A free-standing 1.78 nm thick (111) film of Ir in Fm-3m (8 atomic layers, with 7.8 H atoms/nm² adsorbed in an ordered layer on the top face, 300 K, current along [1-21]) was studied in RPBE on rescaled r²SCAN geometries (remark: not checked against measurements), where its ballistic conductance per width (Fermi level shifted by -0.2 eV) equals 35.1 G₀/nm, its ballistic conductance per width (Fermi level shifted by -0.1 eV) equals 34.4 G₀/nm, its ballistic conductance per width (Fermi level shifted by +0.1 eV) equals 32.9 G₀/nm and its ballistic conductance per width (Fermi level shifted by +0.2 eV) equals 34.5 G₀/nm.

Within RPBE on rescaled r²SCAN geometries, a free-standing 1.81 nm thick (110) film of MoSi2 in I4/mmm (8 atomic layers, with 5.6 N atoms/nm² adsorbed in an ordered layer on the top face, 300 K, current along [1-10]) (remark: not checked against measurements) is found to have a ballistic conductance per width (Fermi level shifted by -0.2 eV) of 3.48 G₀/nm, a ballistic conductance per width (Fermi level shifted by -0.1 eV) of 3.68 G₀/nm, a ballistic conductance per width (Fermi level shifted by +0.1 eV) of 5.89 G₀/nm and a ballistic conductance per width (Fermi level shifted by +0.2 eV) of 5.98 G₀/nm.

A free-standing (0001) slab, 0.64 nm thick, of ruthenium metal in P6_3/mmc (3 atomic layers, 300 K, current along [11-20]) was studied in PBEsol on rescaled r²SCAN geometries (remark: not checked against measurements), where its ballistic conductance per width (Fermi level shifted by -0.2 eV) equals 12.0 G₀/nm, its ballistic conductance per width (Fermi level shifted by -0.1 eV) equals 12.9 G₀/nm, its ballistic conductance per width (Fermi level shifted by +0.1 eV) equals 13.7 G₀/nm and its ballistic conductance per width (Fermi level shifted by +0.2 eV) equals 14.1 G₀/nm.

A free-standing 2.96 nm thick (110) film of IrAl in Pm-3m (14 atomic layers, 300 K, current along [1-10]) was studied in PBEsol + non-self-consistent spin-orbit coupling on rescaled r²SCAN geometries (remark: not checked against measurements), where its ballistic conductance per width equals 9.51 G₀/nm, its ballistic conductance per cross-sectional area equals 0.249 ×10¹⁵ S/m², its ratio to the bulk's ballistic conductance per area equals 0.812 and its ratio to the bulk's conductivity (at the same constant relaxation time) equals 0.637.

A free-standing (10-10) slab, 0.84 nm thick, of molybdenum phosphide in P-6m2 (6 atomic layers, unlike faces with the top one P-terminated, with 9.7 F atoms/nm² adsorbed in an ordered layer on the top face, 300 K, current along [1-210]) was studied in PBEsol on rescaled r²SCAN geometries (remark: not checked against measurements), where its ballistic conductance per width (Fermi level shifted by -0.2 eV) equals 6.82 G₀/nm, its ballistic conductance per width (Fermi level shifted by -0.1 eV) equals 7.04 G₀/nm, its ballistic conductance per width (Fermi level shifted by +0.1 eV) equals 7.99 G₀/nm and its ballistic conductance per width (Fermi level shifted by +0.2 eV) equals 7.04 G₀/nm.

Within PBEsol on rescaled r²SCAN geometries, a free-standing (110) slab, 1.78 nm thick, of molybdenum in Im-3m (8 atomic layers, with 7.1 F atoms/nm² adsorbed in an ordered layer on the top face, 300 K, current along [001]) (remark: not checked against measurements) is found to have a ballistic conductance per width of 25.2 G₀/nm, a ballistic conductance per cross-sectional area of 1.10 ×10¹⁵ S/m², a ratio to the bulk's ballistic conductance per area of 0.841, a ratio to the bulk's conductivity (at the same constant relaxation time) of 0.661 and a ratio to the clean film's ballistic conductance (along the same crystal direction) of 0.783.

Within r2SCAN, a free-standing (100) slab, 0.75 nm thick, of ruthenium aluminide in Pm-3m (5 atomic layers, both faces Al-terminated, 300 K, current along [010]) (remark: not checked against measurements) is found to have a ballistic conductance per width of 4.80 G₀/nm, a ballistic conductance per cross-sectional area of 0.499 ×10¹⁵ S/m², a ratio to the bulk's ballistic conductance per area of 0.394 and a ratio to the bulk's conductivity (at the same constant relaxation time) of 0.454.